DFT results

WCo3 in P-6m2, (11-20) surface by DFT-r2SCAN → work function Φ 4.2 eV
cubic Hf1 Os2 Sc1 in No. 225 by DFT-r2SCAN → heat of formation -0.6 eV/atom
rhombohedral C1 Ga1 Ti6 in No. 148 by DFT-r2SCAN (remark: the magnetic order is undecided) → maximum local moment m_max 0.09 μB, saturation magnetization 0.10 T, abs(P(EF)) 8 %, FM stabilisation energy against the most favourable competing order 3 meV per magnetic atom
orthorhombic B4 Mn3 Mo1 W2 in No. 38, (131) face by DFT-r2SCAN → surface energy 3.2 J m⁻²
tetragonal Ag8 Cu8 Se32 Sn8 Zn7 Zr1 in No. 82 by r²SCAN+rVV10 → atomic volume 25 A^3/atom
trigonal Al1 Si1 W1 in No. 153, (2-1-11) face by DFT (LDA) → work function Φ 4.7 eV
monoclinic Ge3 Hf3 Ni1 in No. 12, (001) face, slab: large by DFT-r2SCAN → r2SCAN-calculated fluorine adsorption energy ΔE_F -2.095 eV
ZrTi2C3 in P-3m1, neutral C vacancy by DFT-r2SCAN → net magnetic moment of the vacancy supercell relative to the pristine supercell 0.00 μB
TiVO4 in C2221 by r²SCAN+U → surface oxygen vacancy formation energy 3.89 eV
W5Si3 in I4/mcm, (101) surface by DFT-r2SCAN → work function Φ 4.7 eV
orthorhombic Bi3 In3 Pu2 in No. 47 by DFT-r2SCAN → calculated E_gap 0.0 eV
orthorhombic Be1 K1 O4 P1 in No. 33, (110) face by DFT-r2SCAN → surface energy 0.6 J m⁻²
V2SiO7 in Pa-3, interstitial Br by DFT-r2SCAN → binding energy for single-Br insertion -2.88 eV, relaxation volume of one Br interstitial 1.2 Å3, difference in total cell magnetic moment (with minus without one interstitial Br atom) 1 μB
orthorhombic Ag5 Ir1 Sc6 in No. 65, (100) face by DFT-r2SCAN → work function Φ 3.6 eV
hexagonal Ba2 Mg12 Zn7 in No. 174 by DFT-r2SCAN → calculated E_gap 0.0 eV
Ru4Rh3 in P-3m1 by DFT-r2SCAN → compression modulus 312 GPa
monoclinic P1 Sb3 Si2 Zn2 in No. 5, (110) face by DFT-r2SCAN (remark: may be polar) → surface energy 0.7 J m⁻²
rhombohedral B3 Mo1 in No. 166, Y at infinite dilution by DFT-r2SCAN → solution enthalpy ΔH_sol of yttrium 0.79 eV, ΔH_sol(Y) at saturation 4.23 eV, Y solute misfit volume ΔV 10.5 Å3
NASICON-type NaTi2(PO4)3, spin-restricted by DFT-HSE06 → atomic volume 13 A^3/atom
tetragonal As2 Ge1 Mg1 in No. 122 by HSEsol → calculated E_gap 1.6 eV
Fe4CoAl2 in R-3m, (11-23) surface by DFT-r2SCAN → surface energy 2.3 J m⁻²
CuPd5S8 in F-43m, (211) surface by DFT-r2SCAN → surface energy 0.7 J m⁻²
cubic Cd4 S3 Se1 in No. 215 by DFT-HSE06 → calculated E_gap 1.9 eV
triclinic B2 Pt13 in No. 2 by DFT (LDA) → shear modulus G 59 GPa, Young modulus 163 GPa
cubic In1 Ni4 Zr1 in No. 216, (100) face by DFT-r2SCAN (remark: on (100), with the saddle 0.46 eV below the gas) → dissociative adsorption barrier of gas-phase NH3 (r2SCAN) 0.00 eV
pyrite-type GeN2 by G0W0@r²SCAN → one-shot GW band gap 4.05 eV
orthorhombic Ge1 O1 in No. 19 by r²SCAN+rVV10 → compression modulus 37 GPa
orthorhombic Al1 As1 O3 in No. 62 by DFT-HSE06 → heat of formation -1.9 eV/atom
Eu3CdO in Pm-3m by DFT-r2SCAN → atomic volume 25 A^3/atom
triclinic Ba1 O13 Ti6 in No. 2, Pt incorporated on the Ti sublattice by r²SCAN, against HSE06's band edges → donor ionisation energy (EC − ED) 2.91 eV, energy of the defect's acceptor level (E_VBM = 0) 3.44 eV, energy separation between the deepest defect level and the nearest band edge 1.40 eV
orthorhombic La3 Pt1 Sn1 in No. 62 by r²SCAN+rVV10, harmonic → lowest Γ-point optical phonon frequency (r2SCAN, negative if imaginary) 32 cm-1, highest q = 0 phonon frequency from the analytic part of the r2SCAN dynamical matrix 141 cm-1, r2SCAN frequency of the softest cell-doubling mode (imaginary shown as negative) 19 cm-1, r2SCAN imaginary soft-mode frequency (most negative value, 0 if none) 0 cm-1, highest lattice vibrational frequency from the r2SCAN meta-GGA 141 cm-1, r²SCAN mean phonon frequency 90 cm-1
Rb2SiAs2 in Ibam by DFT-r2SCAN → lowest antisite pair formation energy 2.49 eV